Computed values

Formula  Symmetry  System  Method  Remark  Result
Al(CH3)2Cp adsorbed on Al-terminated NiAl(100)  -  -  detailed balance with unit sticking on r²SCAN+rVV10//rev-vdW-DF2  the same calculation in rev-vdW-DF2 missed its lab check on binding energies; an adsorbate's ring lies on the surface, and has nearly left its metal  log10(k_des/s⁻¹) at 200 °C -9.8; log10(k_des/s⁻¹) at 300 °C -4.6; log10(k_des/s⁻¹) at 400 °C -0.9
EtOH adsorbed on GaAs(100)-(2×2), ending in As-S pairs  -  non-dissociative adsorption, θ = 0.78 nm⁻²  rev-vdW-DF2//r²SCAN+rVV10  not checked against measurements  adsorbate binding energy Eb (more negative = stronger binding) -0.55 eV
HF attack on a Ge(OH)-OGeOH cluster representing GeO with Ge–O bond rupture in aqueous medium  -  3 extra explicit H2O, [etchant] = 1 M, associative pathway  r²SCAN-D4/SMD//B3LYP-D4  this method missed its lab check  Gibbs free energy of the product complex relative to the separated reactants at 25 °C -29.6 kJ mol⁻¹
amorphous Si2N2O surface bearing 1.7 NH2 groups, 3.4 OH groups and 3.4 NH groups per square nanometer  -  etch step (*NH)2(*O)Si(OH) + HF(g) + HF(g) → (*NH)2SiF(OH) + *OH + HF(g) (HF breaking the Si-O back bond, with a second HF as the proton's relay), at the Si atom initially bonded to two O (1.62, 1.66 Å) and two N (1.70, 1.73 Å), 1.66 Å bond cleaved, 1.18 nm² surface cell  RPBE//r²SCAN+rVV10  not checked against measurements; its edge-sharing tetrahedra may be unusually reactive; one patch of a glass that a learned potential made; one site of one small amorphous model; the surface is metastable, as it has a lower form  overall reaction energy (isolated reactants to isolated products) -0.44 eV; reaction energy from separated reactants to adsorbed products -0.60 eV; E_des of the gaseous product 0.16 eV
aqueous cleavage of the Ti-O bond of TiF3-OSi(OH)3 (a cluster model of a silicate of Ti) by acid hydrolysis with H3O⁺  -  microsolvated by 3 additional H2O, c(etchant) = 1 mol/L, bond hydrolysis  LC-ωPBE-D3(BJ)/SMD//B3LYP-D4  this method missed its lab check; the change with temperature is unreliable; the metal has fewer neighbors than in many solids, so may react far more easily than its film; the metal may hold too few waters; ωB97M-V's barriers on metals are below measured ones; forms with a further bridge, which can be much lower, were left out  decadic logarithm of the Eyring–Polanyi rate per bond in s⁻¹ at 80 °C with etchant at 1 mol dm⁻³ 3.9; decadic logarithm of the Eyring–Polanyi rate per bond in s⁻¹ at 160 °C with etchant at 1 mol dm⁻³ 3.5
monoclinic ZrO2  P21/c  Co on Zr's site, charge +2, spin 5/2, about C1 symmetry, nucleus: O with 3 Zr at 2.15 to 2.23 Å, 2.93 Å from the atom with the most spin  PBEsol on HSE06 geometries  a lower, rearranged state exists; the ground state is unsure; another electronic state than HSE06's  isotropic ¹⁷O hyperfine constant A_iso -4.55 MHz; ¹⁷O anisotropic hfi parameter (A∥ − a)/2 -16.1 MHz; ¹⁷O quadrupole coupling constant -7.25 MHz; spin-up minus spin-down electron count in the atom's Voronoi cell 0.533 electrons
outward transport of nitrogen atoms at the ScSi (010) facet terminated by scandium  -  cell axes with c < a < b, adsorbed N at 5.2 nm⁻² (3/cell), least-bound atom only, rest left on the surface, outward from its best site 2.15–4.3 Å into the slab to its best site in the top 2.15 Å  BEEF-vdW on rescaled rev-vdW-DF2 geometries  not checked against measurements  overall classical barrier height (ZPE excluded) 1.20 eV
aqueous Si-Si bond oxidation reaction SiH(SiH3)2-SiH3 + H2O2 (cluster model of silicon)  -  reactants plus 4 explicit H2O, etchant conc. 1 M, multistep oxidative route  ωB97M-V/C-PCM//B3LYP-D4  this method missed its lab check; the change with temperature is unreliable  decadic logarithm of the Eyring–Polanyi rate per bond in s⁻¹ at 80 °C with etchant at 1 mol dm⁻³ -10.2
reaction Ti(CH3)Cl3* → Ti(CH3)Cl2* + Cl* on Al-terminated γ-TiAl(110) precovered with 8.8 Cl per nm²  -  surface cell area 1.37 nm²  optB88-vdW//rev-vdW-DF2  the same calculation in rev-vdW-DF2 missed its lab check on clean surfaces' barriers; the surface itself rearranges; counts from the reactant's rearranged layer; the top may be too high, as its layer is in a higher form than the reactant's; the search may have missed a lower arrangement of the layer; may include a further rebuilding of the surface; the layer is metastable; only an estimate, as no saddle converged; it binds differently on the clean surface  coverage-induced shift of the transition-state energy from its clean-surface value, both relative to the gas phase 4.26 eV
strontium and molybdenum co-doped tetragonal-phase HfO2 (P42/nmc), at 3.12% and 3.12% of cation sites, respectively  -  fully relaxed, single Hf30SrMoO64 SQS  GGA-PBEsol  the same calculation in r2SCAN+rVV10 missed its lab check; the tetragonal cell is distorted, and is tetragonal only on average; the cell is held, and may deform if free; linear only in small fields  ⟨ε^S⟩, static relative permittivity 42.2; smallest principal value of εr^S (static) 20.7; median principal value of the static relative permittivity tensor, constant strain 44.7; highest principal static k value at fixed strain 61.1
amorphous In-Zn mixed oxide with a molar In-to-Zn ratio of 1:1  -  O atom (bonded to 3 In and 1 Zn; 3.41 Å from the defect) at an O vacancy with one H 2.2 Å away (charge -1; as H on metal; the missing O was bonded to 2 In and 1 Zn; the metals nearest to the vacant site are In at 1.6 Å, In at 1.8 Å, Zn at 2.3 Å, In at 3.2 Å and In at 3.3 Å)  LAK on r²SCAN geometries  such values missed their lab check; a learned potential made the glass; the structure isn't a minimum in HSE06; it may ionize in a larger cell; metals trap two of the electrons, and in HSE06 such forms are almost never as stable as charge +1; the sign means little, as η is near 1  ¹⁷O C_Q -1.07 MHz
bare anatase TiO2(101)  -  C atom (bonded to 2 C and N) of intact adsorbed aniline, coverage 0.86 per nm²  r²SCAN ΔSCF on r²SCAN+rVV10 geometries  -  C 1s BE (vs. E_vac of the adsorbate-free surface, one-point calibration to experiment) 291.29 eV
layered hexagonal (held flat) GaN with Li on 8.33% of the cation sites and Zr on 16.7% of the cation sites  -  stress-free, one quasi-random Ga36Zr8Li4N48 cell  r²SCAN  not checked against measurements  relative energy (wurtzite phase = 0) 269.8 meV per formula unit
hafnon (hafnium silicate)  -  silicon–silicon defect pair (Si(Hf)–Si(Hf)), charge +1, spin 1/2, about C1 symmetry, nucleus: Si with 4 O at 1.59 to 1.68 Å, part of the defect, 3.97 Å from the atom with the most spin  DD-PBE0 on HSE06 geometries  -  spin-up minus spin-down electron count in the atom's Voronoi cell 0.000 electrons
amorphous-phase In2O3  -  In atom (bonded to 5 O at 2.05 to 2.21 Å), quenched sample no. 6, free of defects  HSE06 on r²SCAN geometries  such values missed their lab check, which had only other elements; a learned potential made the glass  ¹¹⁵In C_Q -192 MHz
amorphous In-Ga oxide (In:Ga = 1:2)  -  Ga atom (bonded to 4 O; 3.60 Å from the defect) at interstitial H (charge -1; as H on metal; nearest metals Ga at 1.8 Å, In at 2.0 Å, In at 2.1 Å, Ga at 3.0 Å and Ga at 3.6 Å)  r²SCAN  such values missed their lab check; a learned potential made the glass; usually not the lowest form at this charge  C_Q(⁷¹Ga) -17.0 MHz; quadrupolar asymmetry parameter ηQ 0.24